We ran rev-vdW-DF2 on the band of the torsion of OH bonded to Ti (the lower in wavenumber of 2 such; 2 modes per cell) on anatase TiO2(001) bearing 4.7 terminal OH per nm² (cell area 1.3 nm²) (remark: not checked against measurements; the real surface's full reconstruction is left out) and found that its IR intensity per cell with the field normal to the surface is 69 km/mol.
We ran r2SCAN+rVV10 on the band of the rock of CH2 bonded to two C (mixed with the C-C stretch of CH2 bonded to two C; the 3rd highest in wavenumber of 5 such; one mode per cell) at the reacting site after the step O-H* + Ir(EtCp)(cod) → O-Ir(cod)* + EtCpH (cod = 1,5-cyclooctadiene) on hydroxylated α-cristobalite SiO2(101) (single silanols, 4.9 OH/nm²) (cell area 1.6 nm²) (remark: not checked against measurements; the product may have lower forms) and found that its IR intensity per cell with the field normal to the surface is 2.2 km/mol.
When the band of the umbrella of CH3 bonded to Pt (the higher in wavenumber of 2 such; one mode per cell) at the reacting site after the step Pt(MeCp)Me3 → C9H15Pt* + H* (Pt(MeCp)Me3 dissociates at a C-H bond of the ring's methyl) on p(2×2)-O on Ir(111) at a quarter monolayer in fcc hollows (cell area 1.0 nm²) is calculated with rev-vdW-DF2 (remark: not checked against measurements; the product may have lower forms), the IR intensity per cell with the field normal to the surface is 32 km/mol.
When the band of the wag of BH2 bonded to Si (one mode per cell) at the reacting site after the step BH3(g) → BH2* + H* (at an adatom and the nearest rest atom (bare Si and bare Si)) on clean Si(111)-2 × 2 bearing adatoms (cell area 1.5 nm²) is calculated with r2SCAN+rVV10 (remark: not checked against measurements; the product may have lower forms), the IR intensity per cell with the field normal to the surface is 3.0 km/mol.
We ran r2SCAN+rVV10 on the band of the in-plane vibration of H bonded to three Co (2 modes per cell) at the reacting site after the step aniline → NHPh* + H* (aniline dissociates at a bond to H) on bare cobalt (0001) substrate (cell area 0.8 nm²) (remark: not checked against measurements; the product may have lower forms) and found that its IR intensity per cell with the field normal to the surface is 0.9 km/mol.
When the band of the bend of OH bonded to two Hf (the highest in wavenumber of 5 such; one mode per cell) at the reacting site before the step O-HfCl3* + H2O → O-HfCl2(OH)* + HCl (earlier: HfCl4 binds at O-H and loses Cl as HCl) on a-HfO2 (6.7 OH/nm²) (cell area 1.2 nm²) is calculated with r2SCAN+rVV10 (remark: not checked against measurements; one small patch, and a learned potential made the glass), the IR intensity per cell with the field normal to the surface is 4.9 km/mol.
When the band of the bend of OH bonded to Ga and In (mixed with the Si-O stretch of OH bonded to Si; the lower in wavenumber of 2 such; one mode per cell) at the reacting site after the step O-SiH3* + H2O → O-SiH2(OH)* + H2 (earlier: SiH3(NiPr2) binds at O-H and loses NiPr2 as HNiPr2) on amorphous InGaZnO4 with 6.9 OH per nm² (1.2 nm² cell) is calculated with r2SCAN+rVV10 (remark: not checked against measurements; one small patch, and a learned potential made the glass; the product may have lower forms), the IR intensity per cell with the field normal to the surface is 13 km/mol.
We ran PBEsol on the band of the rock of CH3 bonded to Ru and Si (mixed with the rock of CH3 bonded to Si; the highest in wavenumber of 3 such; one mode per cell) at the reacting site after the step SiHMe3 → SiMe3* + H* on bare ruthenium (0001) substrate (cell area 1.0 nm²) (remark: not checked against measurements; the product may have lower forms) and found that its IR intensity per cell with the field normal to the surface is 35 km/mol.
When the band of the antisymmetric deformation of CH3 bonded to Ga (2 modes per cell) at the reacting site after the step GaMe3 → GaMe2* + Me* on bare molybdenum (110) substrate (cell area 1.1 nm²) is calculated with r2SCAN+rVV10 (remark: not checked against measurements; the product may have lower forms), the IR intensity per cell with the field normal to the surface is 0.1 km/mol.
We ran PBEsol on the band of the Hf-Cl stretch of Cl bonded to Hf (one mode per cell) at the reacting site before the step O-H* + O-HfCl3* → (O)2HfCl2* + HCl (earlier: HfCl4 binds at O-H and loses Cl as HCl) on hydroxylated m-ZrO2(-111) with 4.5 bridging OH/nm² (cell area 1.3 nm²) (remark: not checked against measurements; less sure, as it couples to atoms that were held; rough, from few k-points) and found that its infrared intensity per cell, sum of the two in-plane polarizations is 98 km/mol.
When the band of the wag of NH2 bonded to Hf (mixed with the torsion of NH2 bonded to Hf; the higher in wavenumber of 2 such; one mode per cell) at the reacting site after the step N-Hf(NH2)(NMe2)2* + NH3 → N-Hf(NH2)2(NMe2)* + HNMe2 (earlier: Hf(NMe2)4 binds at N-H and loses NMe2 as HNMe2, then NH3 replaces the grafted group's NMe2 with NH2, releasing HNMe2) on (0001) face of beta-Si3N4 carrying 6.0 NH2 sites and 6.0 NH sites per nm² (cell area 1.5 nm²) is calculated with rev-vdW-DF2 (remark: not checked against measurements; the product may have lower forms), the IR intensity per cell with the field normal to the surface is 13 km/mol.
When the band of the wag of NH2 bonded to Ga (mixed with the rock of NH2 bonded to Ga; the higher in wavenumber of 2 such; one mode per cell) at the reacting site after the step N-H* + HfCl4 → N-HfCl3* + HCl on GaN(10-10) surface with each top-layer Ga capped by one NH2 and each top-layer N by one H (cell area 1.0 nm²) is calculated with r2SCAN+rVV10 (remark: not checked against measurements; the product may have lower forms), the IR intensity per cell with the field normal to the surface is 1.4 km/mol.
We ran r2SCAN+rVV10 on the band of the C-H stretch of CH bonded to two C and W (mixed with the C-H stretch of CH bonded to two C and two W; 2 modes per cell) at the reacting site after the step RuCp2 → Ru(C5H5)* + C5H5* on bare tungsten (110) substrate (cell area 1.1 nm²) (remark: not checked against measurements; the product may have lower forms) and found that its IR intensity per cell with the field normal to the surface is 1.3 km/mol.
When the band of the C-H stretch of CH bonded to two C and Ru (5 modes per cell) at the reacting site after the step RuCp2 → Ru(C5H5)* + C5H5* on bare tantalum (110) substrate (cell area 1.2 nm²) is calculated with r2SCAN+rVV10 (remark: not checked against measurements; the product may have lower forms), the IR intensity per cell with the field normal to the surface is 2.2 km/mol.
We ran rev-vdW-DF2 on the band of the rock of CH3 bonded to N (the highest in wavenumber of 3 such; one mode per cell) at the reacting site after the step SiMe3(NMe2) → SiMe3* + NMe2* on bare silver (111) substrate (cell area 1.2 nm²) (remark: not checked against measurements; the product may have lower forms) and found that its IR intensity per cell with the field normal to the surface is 0.5 km/mol.
We ran r2SCAN+rVV10 on the band of the rock of CH2 bonded to C and Zn (one mode per cell) at the reacting site after the step ZnEt2 → ZnEt* + Et* on bare Rh(111) (1.0 nm² cell) (remark: not checked against measurements; the product may have lower forms) and found that its IR intensity per cell with the field normal to the surface is 0.4 km/mol.